Computed values

Calculations on half-Heusler AuMgSn (r2SCAN structure) with r2SCAN + Boltzmann transport with a constant relaxation time (remark: this method missed its lab check on Hall coefficients for a constant mean free path) yield an ordinary weak-field Hall coefficient at 295 K (negative if electron-like) of 2.61 ×10⁻¹⁰ m³/C. Calculations on CaAg in Cmcm (axes a < c < b) with r2SCAN + Boltzmann transport with electron-phonon scattering (remark: this method missed its lab check on Hall coefficients for a constant mean free path) yield an ordinary weak-field Hall coefficient at 295 K (negative if electron-like) (field along a) of -1.09 ×10⁻¹⁰ m³/C, an ordinary weak-field Hall coefficient at 295 K (negative if electron-like) (field along b) of -0.495 ×10⁻¹⁰ m³/C, an ordinary weak-field Hall coefficient at 295 K (negative if electron-like) (field along c) of -1.08 ×10⁻¹⁰ m³/C, an ordinary weak-field Hall coefficient at 295 K (negative if electron-like) (averaged over directions) of -0.888 ×10⁻¹⁰ m³/C and a phonon-limited Hall mobility at 295 K (from the means over directions) of 8.1 cm²/(V s). Calculations on PdAl2 in Fm-3m (r2SCAN structure) with LAK + Boltzmann transport with a constant mean free path (remark: the same calculation in r2SCAN missed its lab check) yield an ordinary weak-field Hall coefficient at 295 K (negative if electron-like) of 0.542 ×10⁻¹⁰ m³/C. Calculations on Rh3Si2Y in Imma (r2SCAN structure, axes c < a < b) with r2SCAN + SOC + Boltzmann transport with a constant relaxation time (remark: the same calculation in r2SCAN missed its lab check on Hall coefficients for a constant mean free path; a component's sign depends on the scattering that is assumed; so anisotropic that a polycrystal's value can lie far from the mean) yield an ordinary weak-field Hall coefficient at 295 K (negative if electron-like) (field along a) of 12.1 ×10⁻¹⁰ m³/C, an ordinary weak-field Hall coefficient at 295 K (negative if electron-like) (field along b) of 26.6 ×10⁻¹⁰ m³/C, an ordinary weak-field Hall coefficient at 295 K (negative if electron-like) (field along c) of 32.7 ×10⁻¹⁰ m³/C and an ordinary weak-field Hall coefficient at 295 K (negative if electron-like) (averaged over directions) of 23.8 ×10⁻¹⁰ m³/C. Calculations on CaZnGe in P63/mmc (r2SCAN structure) with HSE06 + Boltzmann transport with a constant mean free path (remark: the same calculation in r2SCAN missed its lab check; its Fermi surface is small, so slight doping could change this greatly; the mean Hall coefficient's sign depends on the scattering that is assumed) yield an ordinary weak-field Hall coefficient at 295 K (negative if electron-like) (field along a) of -240 ×10⁻¹⁰ m³/C, an ordinary weak-field Hall coefficient at 295 K (negative if electron-like) (field along c) of 363 ×10⁻¹⁰ m³/C and an ordinary weak-field Hall coefficient at 295 K (negative if electron-like) (averaged over directions) of -39.2 ×10⁻¹⁰ m³/C. Calculations on Ge2Lu2Mg in P4/mbm (r2SCAN structure) with r2SCAN + SOC + Boltzmann transport with a constant mean free path (remark: the same calculation in r2SCAN missed its lab check) yield an ordinary weak-field Hall coefficient at 295 K (negative if electron-like) (field along a) of -2.64 ×10⁻¹⁰ m³/C, an ordinary weak-field Hall coefficient at 295 K (negative if electron-like) (field along c) of 16.8 ×10⁻¹⁰ m³/C and an ordinary weak-field Hall coefficient at 295 K (negative if electron-like) (averaged over directions) of 3.85 ×10⁻¹⁰ m³/C. With r2SCAN + Boltzmann transport with a constant mean free path, we obtain for Au4Zr in Pnma (r2SCAN structure, axes b < a < c) (remark: this method missed its lab check) an ordinary weak-field Hall coefficient at 295 K (negative if electron-like) (field along a) of -4.23 ×10⁻¹⁰ m³/C, an ordinary weak-field Hall coefficient at 295 K (negative if electron-like) (field along b) of -0.350 ×10⁻¹⁰ m³/C, an ordinary weak-field Hall coefficient at 295 K (negative if electron-like) (field along c) of -1.19 ×10⁻¹⁰ m³/C and an ordinary weak-field Hall coefficient at 295 K (negative if electron-like) (averaged over directions) of -1.92 ×10⁻¹⁰ m³/C. Calculations on PtPb3Bi in P42/mnm (r2SCAN structure) with PBEsol + Boltzmann transport with a constant relaxation time (remark: the same calculation in r2SCAN missed its lab check on Hall coefficients for a constant mean free path; without dispersion, so weakly bound layers or chains may lie too far apart; the mean Hall coefficient's sign depends on the scattering that is assumed) yield an ordinary weak-field Hall coefficient at 295 K (negative if electron-like) (field along a) of -0.722 ×10⁻¹⁰ m³/C, an ordinary weak-field Hall coefficient at 295 K (negative if electron-like) (field along c) of -3.48 ×10⁻¹⁰ m³/C and an ordinary weak-field Hall coefficient at 295 K (negative if electron-like) (averaged over directions) of -1.64 ×10⁻¹⁰ m³/C.